formula  space group  functional  calculated monolayer energy gap [eV]
monoclinic SbP5O15  P2_1/m  DFT-HSE06  1.92